HSE06-D3(BJ)//r²SCAN+rVV10 predicts that the etch step Br2(g) → Br (held as an anion, near the surface but with no covalent bond to it) + Br (on the site's own Ge and its neighbour Ge), with the surface's Ge-Ge parted (the first reaction of Br2 near the Ge-Ge back bond of (*Ge)(*GeH)2GeBr) on Ge(110) with one H bonded to every outermost Ge atom (1.36 nm² surface cell) (remark: r2SCAN+rVV10 missed its lab check on barriers; a lower path may exist; another bond may react more easily) has an Ea from the adsorbed state of 0.91 eV, a transition-state energy relative to the separated reactants of 0.48 eV, an activation barrier in the reverse direction of 0.25 eV and an Ea,overall (largest rise from any state to a later one) of 0.91 eV.

r²SCAN+rVV10 predicts that zinc blende AlN with Be on 25% of the cation sites and Sn on 25% of the cation sites (stress-free, one quasi-random Al24Be12Sn12N48 cell) has a mean Bader charge on Al atoms of 2.49 e, a mean Bader charge on Sn atoms of 1.98 e, a mean Bader charge on Be atoms of 1.73 e and a mean Bader charge on N atoms of -2.17 e.

RPBE on rescaled r²SCAN geometries predicts that one Cl atom captured by the N monovacancy in NTi2 (#136) (vacancy creation plus Cl insertion beside 6 Ti, HCl dissociating to supply Cl and give off H2, removed N at the pure element's chemical potential) (remark: not checked against measurements) has a solution energy without ZPE correction of 4.91 eV and an E_sol incl. r2SCAN ZPE of 4.94 eV.

optB88-vdW//rev-vdW-DF2 predicts that an adlayer of dmap on Al-terminated NiAl(100) (1.0 nm² cell, dmap: 1-dimethylamino-2-propoxide) (remark: not checked against measurements) has an average formation energy per adsorbate at a coverage of 1.0 nm⁻², relative to gas-phase CH4, H2O, NH3 and H2 of 1.62 eV, an average formation energy per adsorbate at a coverage of 2.0 nm⁻², relative to gas-phase CH4, H2O, NH3 and H2 of 1.78 eV, an average formation energy per adsorbate at a coverage of 3.0 nm⁻², relative to gas-phase CH4, H2O, NH3 and H2 of 2.14 eV and an average formation energy per adsorbate at a coverage of 4.0 nm⁻², relative to gas-phase CH4, H2O, NH3 and H2 of 2.27 eV.

r²SCAN with semicore states predicts that a Ga atom (bonded to 4 O at 1.82 to 1.89 Å) in In-Ga-Zn oxide (amorphous, 4:1:1 metal atomic ratio) (quenched, defect-free, sample ID 6) (remark: such values missed their lab check; a learned potential made the glass) has a NQCC C_Q for Ga-71 of -12.4 MHz.

HISS predicts that a substitutional Pd impurity (PdC) in diamond (C) (total magnetic moment 0 μB for q = +2 and 1 μB for q = +1) (remark: such values missed their lab check) has a FWHM at 0 K of the luminescence from electron capture by a centre of charge +2 of 0.25 eV and a free-to-bound emission linewidth at 0 K (hole capture in charge state +1) of 0.23 eV.

DFT (r2SCAN) predicts that an Ir substitutional on Ge (IrGe) in alpha-quartz GeO2 (remark: this charge state isn't settled) has a distance between Ir and its nearest neighbor O in the -3 charge state of 1.90 Å and a displacement of Ir from the lattice site in charge state -3 of 0.68 Å.

hybrid DFT (HSE06) gives the Al-Cu pair (Al_Hf–Cu_i) in baddeleyite-type HfO2 (charge +1, spin 1/2, about C1 symmetry, nucleus: Hf with 7 O at 2.07 to 2.22 Å and 1 Cu at 2.69 Å, 2.69 Å from the atom with the most spin) (remark: hardly checked against measurements for such a metal; the isotropic part lacks core polarization) an isotropic hyperfine coupling constant of ¹⁷⁷Hf of -4.02 MHz and a ¹⁷⁷Hf anisotropic hyperfine parameter b (A∥ = a + 2b) of -0.20 MHz.

harmonic transition-state theory on RPBE//rev-vdW-DF2 predicts that the reaction BH3* → BH2* + H* on Mo(321) precovered with 7.2 Cl per nm² (1.11 nm² cell) (remark: the layer rearranges into a higher form than its reference, and a lower one may exist; any barrier to entering the layer is left out) has a log10(reaction probability per collision from the gas) at 300 °C, site blocking by the layer ignored of 0.0.

DFT (PBEsol) predicts that the band of the symmetric C-H stretch of CH2 bonded to C and Si (mixed with the symmetric C-H stretch of CH3 bonded to O; one mode per cell) at the reacting site after the step N-H* + Si(nPr)(OMe)3 → N-Si(nPr)(OMe)2* + MeOH on (0001)-oriented β-Si3N4 with 6.0 NH2 and 6.0 NH surface species per nm² (cell area 1.5 nm²) (remark: not checked against measurements; the product may have lower forms) has an infrared intensity per cell for polarization perpendicular to the surface of 2.0 km/mol.

DFT (r2SCAN) gives an O atom (bonded to 2 In and 1 Ga; 3.90 Å from the defect) at an O vacancy with one H 3.9 Å away (charge -1; as H on metal; the missing O was bonded to 2 Ga and 1 Zn; the metals nearest to the vacant site are Ga at 1.3 Å, Ga at 2.1 Å, In at 2.1 Å, Ga at 3.3 Å and Ga at 3.4 Å) in In-Ga-Zn oxide (amorphous, 1:2:1 metal atomic ratio) (remark: not checked against measurements; a learned potential made the glass; metals trap two of the electrons, and in HSE06 such forms are almost never as stable as charge +1; without the cell's charged background, about 0.2 eV higher per unit of positive charge; with the core hole its sign may differ) a ΔEB(O 1s, initial state) with respect to the pristine-film O average of -0.53 eV and an initial-state O 1s core-level binding energy shift relative to the same atom in the defect-free structure of -0.02 eV.

HSE06 ΔSCF on r²SCAN geometries predicts that an O atom (neighbours Ga at 1.83 Å (which has 4 O), Zn at 1.93 Å (4 O), Zn at 1.98 Å (5 O); 3.64 Å from the defect) at an O vacancy with one H 4.0 Å away (charge -1; as H on metal; the missing O was bonded to 1 In, 1 Ga and 1 Zn; the metals nearest to the vacant site are Ga at 1.4 Å, In at 1.7 Å, Zn at 2.2 Å, Zn at 3.3 Å and In at 3.5 Å) in amorphous-phase InGaZnO4 (remark: not checked against measurements; a learned potential made the glass; metals trap two of the electrons, and in HSE06 such forms are almost never as stable as charge +1; without the cell's charged background, about 0.2 eV higher per unit of positive charge) has an O 1s core-level shift (CLS) from the mean O binding energy in the pristine film of -0.26 eV.

LAK on r²SCAN geometries gives an In atom (bonded to 5 O; 3.90 Å from the defect) at an O vacancy (charge 0; the missing O was bonded to 3 Ga; nearest metals Ga at 1.5 Å, In at 2.2 Å, Ga at 2.8 Å, Ga at 2.9 Å and Ga at 3.4 Å) in amorphous indium gallium oxide with an atomic In:Ga ratio of 1:2 (remark: such values missed their lab check, which had only other elements; a learned potential made the glass) a QCC C_Q for In-115 of 324 MHz.

HSE06-D3(BJ)//r²SCAN+rVV10 gives the reaction C3H8(g) → CH(CH3)2* + H* (dissociative adsorption; CH(CH3)2 goes to the Ga atom and H to the N atom) at two bonded surface atoms (bare Ga and bare N) on GaN(11-20) (clean surface) (1.14 nm² supercell) (remark: r2SCAN+rVV10 missed its lab check on barriers; a lower path may exist) an activation energy Ea measured from the adsorbed state of 1.67 eV, a transition-state energy relative to the separated reactants of 1.11 eV, a barrier ΔE‡ to the back reaction of 2.06 eV and an overall ΔE‡ (greatest rise from any state to any that follows it) of 1.67 eV.

LAK on r²SCAN geometries gives Ta-doped anatase TiO2 (I41/amd) with 1.56% of the Ti sites substituted (4.6×10²⁰ cm⁻³) (periodic charge-neutral doping, pristine r2SCAN lattice constants, SOC not included) (remark: not checked against measurements) an EF relative to the CB edge of 0.205 eV.

transition-state theory on r²SCAN+rVV10 gives a single Al adatom on bare rutile TiO2(110) (remark: this method missed its lab check on barriers; the adatom is metastable, as it's lower once it enters or rearranges the surface; may depend on the cell and k-mesh; depends on the slab's thickness) a rate constant k_hop(25 °C) per path, easiest direction of 72 s⁻¹, a rate constant k_hop(100 °C) per path, easiest direction of 19000 s⁻¹, a rate constant k_hop(250 °C) per path, easiest direction of 1.2e+07 s⁻¹ and a rate constant k_hop(400 °C) per path, easiest direction of 4.2e+08 s⁻¹.